Computed values

We ran SevenNet-0 (machine-learned potential) on the (110) surface of TaO2 (I41/a) (6.8 Å film) and found that its surface formation energy is 0.95 J/m2.
When a (100) film of CaAl2Se4 (about 7 Å thick (on the ordered crystal's own axes), with Te for the outermost Se) is calculated with DFT-HSE06, the electron affinity (EA) is 3.09 eV.
When Pt substituting for Ru (7-fold site) in Ru3Co4Ge2Si2 (P3m1) (1 in 9) is calculated with DFT-r2SCAN (remark: doubtful), the net spin magnetization integrated over the cell is 15.46 μB.
When the (100) surface of CaAuCuGe2 (I-4m2) (10.6 Å film) is calculated with DFT (LDA) (remark: doubtful: it includes the strain energy of another functional's geometry), the surface formation energy is 1.28 J/m2.
When a (010)-oriented surface of La4N2O3 (C2/m, #12) (thickness t = 5.5 Å) is calculated with r²SCAN+rVV10, the valence band maximum below the vacuum level is 2.94 eV.
We ran DFT-r2SCAN on a (101)-oriented surface of Co3Fe2Mn (P4/mmm, #123) (thickness t = 10.7 Å) and found that its magnetization M is 2.50 μ_B/atom.
When LaYBi (I4/mmm) is calculated with DFT-HSE06, the theoretical bandgap energy is 0.00 eV.
When AuRhBa2N (P4/mmm, #123) is calculated with mBEEF, the theoretical bandgap energy is 0.00 eV.
When a (001)-oriented surface of Mo6NbTa5 (Immm, #71) (thickness t = 13.5 Å) is calculated with HSE12s, the theoretical bandgap energy is 0.00 eV.
When MoYN3 (P2_1/m, #11) is calculated with PET-OMAD-S (machine-learned potential), the bulk modulus K is 131 GPa.
When Au5Cr3 (Cmmm, #65) is calculated with DFT-r2SCAN (remark: not the ground state), the mean density of states in a window of roughly ±0.4 eV centred on EF is 0.557 states/eV per atom, the DOS spin polarization near EF is 42.41 % and the largest single-site spin moment (m_max) is 3.997 μB.
We ran optPBE-vdW on a neutral calcium monovacancy (V_Ca) (12-fold site) in Ga9Pt2Ca3 (C2/m, #12) (28 atoms/cell) and found that its mean density of states in a window of roughly ±0.4 eV centred on EF is 0.339 states/eV per atom.
When the (10-10) surface of Sc4PtNi2Au (R-3m) (6.6 Å film) is calculated with DFT-PBEsol, the surface formation energy is 1.55 J/m2.
When a (001)-oriented surface of Pb2UTeO8 (P2_1/c, #14) (thickness t = 11.9 Å) is calculated with HISS, the electron affinity (EA) is 2.61 eV.
When WTa2 (Cmcm, #63) is calculated with EAM (force field), the average volume per atom is 17.2 Å³/atom.
We ran DFT-HSE06 on neutral interstitial oxygen (O_i) in SnSrO3 (C222_1, #20) (40-atom supercell, referenced to the pure elements) and found that its E_f is 0.27 eV.